Simulation summary

With TASK, we obtain for an interstitial H atom close to the interface of amorphous Al₂O₃ with single-layer MoS₂ (0.1 Å from interface 2 on the monolayer MoS₂ side, q = +1: bonded to 1 O, q = -1: bonded to 1 Al) (remark: one site in one model; includes a wider rearrangement of the stack; not converged with the cell's size; its depth differs with its charge; the same calculation in HSE06 missed its lab check) an effective U for charge state 0 of -1.18 eV.

Calculations on interstitial H near the interface of SiO2 on relaxed Si0.25Ge0.75(001) (z = 1.5 Å into a-SiO₂ (z = 0 at interface 2), nearest bonded atoms 1 O at q = +1 and 1 Si at q = -1) with HSE06 hybrid DFT (remark: one site in one model; the H stays a proton, with its electrons on the stack's own atoms; its depth differs with its charge; this method missed its lab check) yield an effective U for charge state 0 of 0.27 eV.

With TASK, we obtain for Ga vacancy near the pseudomorphic Al₀.₅Ga₀.₅N/GaN(0001) interface (depth 6.2 Å in GaN, interface 1 = Ga-polar (0001) GaN meeting Al₀.₅Ga₀.₅N, 4 N nearest neighbours) (remark: one site in one model; the same calculation in HSE06 missed its lab check) an effective U for charge state -1 of 0.44 eV and an effective U for charge state -2 of 0.43 eV.

Calculations on V_N near the Al₂O₃/Al₀.₂₅Ga₀.₇₅N(0001) interface (depth 6.1 Å in Al₀.₂₅Ga₀.₇₅N, interface 2 = N-polar (000-1) Al₀.₂₅Ga₀.₇₅N meeting Al₂O₃, 4 Ga nearest neighbours) with r2SCAN meta-GGA (remark: one site in one model; the same calculation in HSE06 missed its lab check) yield an effective U for charge state +1 of 2.26 eV and an effective U for charge state 0 of 0.09 eV.

With TASK, we obtain for O vacancy near the amorphous La₂O₃/amorphous HfO₂ interface (site in the amorphous HfO₂ film, 4.1 Å off interface 2, CN = 3 (Hf)) (remark: one site in one model; a nearby site is lower; a lower state of another sort isn't counted; a lower structure may be missing; the same calculation in HSE06 missed its lab check) an effective U for charge state +1 of 0.26 eV.

Calculations on a Ge dangling bond back-bonded to three O atoms near the GeO₂/Ge(110) interface (a-GeO₂ side of interface 2, d = 2.0 Å) with TASK (remark: one site in one model; the same calculation in HSE06 missed its lab check) yield an effective U for charge state 0 of 0.90 eV.

With HISS, we obtain for the N_O defect near the interface of SiO₂ with the polar faces of GaN (1.2 Å into amorphous SiO₂ from interface 2 (N face, (000-1), of GaN), site bonded to 2 Si) (remark: one site in one model; includes a wider rearrangement of the stack; not converged with the cell's size; the same calculation in HSE06 missed its lab check) an effective U for charge state +2 of 1.27 eV, an effective U for charge state +1 of 2.16 eV and an effective U for charge state 0 of -0.77 eV.

Calculations on the Ga_As substitutional defect near the HfO₂/GaAs(110) interface (interface 1, upper (110) surface of GaAs adjoining HfO₂: site 1.1 Å within GaAs, bonded to 3 Ga + 1 Hf) with TASK (remark: one site in one model; not converged with the cell's size; the same calculation in HSE06 missed its lab check) yield an effective U for charge state 0 of 1.38 eV and an effective U for charge state -1 of 0.04 eV.

With TASK, we obtain for nitrogen substituting for oxygen near the interface of amorphous HfO₂ on amorphous InGaZn₄O₇ (site in the amorphous HfO₂ film, 1.7 Å off interface 2, CN = 3 (Hf)) (remark: one site in one model; includes a wider rearrangement of the stack; the same calculation in HSE06 missed its lab check) an effective U for charge state 0 of -0.65 eV.

With r2SCAN meta-GGA, we obtain for N on O's site near the interface of amorphous Al2O3 on amorphous In3GaZn2O8 (6.9 Å into the amorphous In3GaZn2O8 from interface 1, at a site bonded to 1 Ga + 1 In + 2 Zn) (remark: one site in one model; includes a wider rearrangement of the stack; not converged with the cell's size; its depth differs with its charge; the same calculation in HSE06 missed its lab check) an effective U for charge state +4 of -0.22 eV and an effective U for charge state +3 of 0.42 eV.

With TASK, we obtain for Ga vacancy near the pseudomorphic Al₀.₂₅Ga₀.₇₅N/GaN(0001) interface (d = 1.0 Å into Al₀.₂₅Ga₀.₇₅N from interface 2, (000-1) N-face of GaN abutting Al₀.₂₅Ga₀.₇₅N, NN: 4 N) (remark: one site in one model; a broken-symmetry spin state; the same calculation in HSE06 missed its lab check) an effective U for charge state 0 of 0.86 eV.

With HISS, we obtain for interstitial-type N defect near the boundary of a SiO₂ layer on Si₃N₄ (z = 1.2 Å into a-SiO₂ (z = 0 at interface 1), nearest bonded atoms 1 N at q = +3 and 3 Si at q = -3) (remark: one site in one model; includes a wider rearrangement of the stack; the defect moves or rebonds away from this site; not converged with the cell's size; its depth differs with its charge; the same calculation in HSE06 missed its lab check) an effective U for charge state -2 of -1.99 eV.

With HSE06 hybrid DFT, we obtain for zinc substituting for silicon near the interface of amorphous SiO₂ on amorphous InGaZnO₄ (site in the amorphous SiO₂ film, 0.8 Å off interface 2, CN = 4 (O)) (remark: one site in one model; includes a wider rearrangement of the stack; involves a charge at which the stack's own anions bond to each other; not converged with the cell's size; this method missed its lab check) an effective U for charge state -1 of -0.20 eV.

Calculations on C on Si's site near the interface of nitrided SiO2 on the polar faces of 4H-SiC (0.9 Å into the amorphous SiO2 from interface 2, the C face, (000-1), of 4H-SiC against nitrided SiO2, at a site bonded to 1 C + 3 O) with TASK (remark: one site in one model; includes a wider rearrangement of the stack; its depth differs with its charge; the same calculation in HSE06 missed its lab check) yield an effective U for charge state 0 of 5.94 eV and an effective U for charge state -1 of -3.04 eV.

Calculations on interstitial H near the interface of SiO2 on relaxed Si0.5Ge0.5(001) (1.0 Å from interface 2 on the a-SiO₂ side, q = +1: 1 Ge + 1 Si neighbours, q = -1: 1 Si neighbours) with HSE06 hybrid DFT (remark: one site in one model; this method missed its lab check) yield an effective U for charge state 0 of -0.01 eV.

Calculations on a Si vacancy near the interface of SiO2 on Si(001) under 1.5% biaxial tension (2.1 Å into the Si from interface 1, Si coordination 4) with TASK (remark: one site in one model; the defect moves or rebonds away from this site; includes a wider rearrangement of the stack; its rebonding leaves an atom further out short of a bond; the same calculation in HSE06 missed its lab check) yield an effective U for charge state 0 of 0.48 eV.